{"formula": "monoclinic ZrO2", "case": "complex of a Mg dopant on a Zr site and a Ge dopant on a Zr site, charge -2, atom: Mg with 7 O at 2.09 to 2.65 Å, part of the defect", "xc": "r²SCAN", "ground-state Bader charge of Mg [e]": 1.72}
{"formula": "Ti3SiC2", "sg": "P63/mmc", "case": "Mg on Ti's site, the lowest of the inequivalent sites", "xc": "r²SCAN", "Bader charge on Mg [e]": 1.66, "local magnetic moment on Mg [μB]": 0, "relaxation volume [Å^3]": 4.1, "nearest Mg–C separation [Å]": 2.19, "nearest Mg–Si separation [Å]": 2.75}
{"formula": "Au", "sg": "Fm-3m, cubic", "case": "Mg_Au at the (111) CTB", "xc": "r2SCAN (VASP)", "magnesium Bader net charge at the nearest site to the fault plane [e]": 1.6, "minimum Mg–Au separation for the site nearest the fault plane [Å]": 2.891, "off-site shift Δr(Mg) at the site closest to the fault [Å]": 0.00, "net atomic charge of Mg from Bader analysis, far from the fault [e]": 1.6, "smallest magnesium–gold separation well away from the fault [Å]": 2.891, "Mg off-site displacement (far from the fault plane) [Å]": 0.00}
{"formula": "Mg_i in amorphous WO3", "case": "charge +2, mean over cells", "xc": "r²SCAN", "remark": "a learned potential made the glass", "Bader charge of magnesium (Mg) at the beginning of the diffusion hop [e]": 1.79, "N↑ − N↓ in the initial state of migration [μB]": 0.0, "nearest-neighbour distance of Mg in the initial state of migration [Å]": 1.96, "network deformation energy of the glass in the initial configuration of the diffusion hop [eV]": 1.54}
{"formula": "TaC", "sg": "Fm-3m, cubic", "case": "Mg hopping between interstitial positions", "xc": "r²SCAN", "QTAIM (Bader) net atomic charge of Mg at the saddle point [e]": 1.56, "magnetic moment of Mg at the transition state [μB]": 0, "transition-state relaxation volume [Å^3]": 20.9, "shortest Mg-C interatomic distance at the saddle point [Å]": 1.89, "shortest Mg-Ta interatomic distance at the saddle point [Å]": 2.21}
{"formula": "Ta4N3", "sg": "I4/mmm, tetragonal", "case": "Mg hopping between interstitial positions, vacancy-ordered rock-salt structure", "xc": "r²SCAN", "net atomic charge of Mg from Bader analysis, lowest-energy state [e]": 1.50, "local magnetic moment on Mg in the most stable configuration [μB]": 0, "ΔV_rel (ground state) [Å^3]": 15.4, "minimum Mg-N distance in the ground state [Å]": 2.23, "minimum Mg-Ta distance in the ground state [Å]": 2.31}
{"formula": "h-BN", "case": "complex of a Mg dopant on a B site and a C dopant on a N site, at the measured lattice, charge 0, atom: Mg with 3 N at 1.94 to 2.14 Å and 1 C at 2.11 Å, part of the defect", "xc": "r²SCAN", "ground-state Bader charge of Mg [e]": 1.61}
{"formula": "MoC", "sg": "P-6m2, hexagonal", "case": "vacancy-assisted Mg migration, on Mo's site, paired with a vacancy of Mo", "xc": "r²SCAN", "net atomic charge of Mg from Bader analysis, lowest-energy state [e]": 1.66, "local magnetic moment on Mg in the most stable configuration [μB]": 0, "ΔV_rel (ground state) [Å^3]": 1.7, "minimum Mg-C distance in the ground state [Å]": 2.33, "minimum Mg-Mo distance in the ground state [Å]": 2.92}